{"formula": "Cs1 I6 La1 Li2", "sg": "R3, no. 146", "xc": "PET-OMAD-S (machine-learned potential)", "energy of formation [eV per atom]": -1.46}
{"formula": "Cl2 Hf1 I4 Rb2", "sg": "C2/m, no. 12", "xc": "MS1", "energy of formation [eV per atom]": -1.59}
{"formula": "Al6 Co4 Nb1 Ta1", "sg": "I4/mmm, no. 139", "xc": "OFR2", "energy of formation [eV per atom]": -0.50}
{"formula": "Ga2 La3 Zn1", "sg": "P4/mmm, no. 123", "xc": "PET-MAD-S 1.6 (machine-learned potential)", "energy of formation [eV per atom]": -0.51}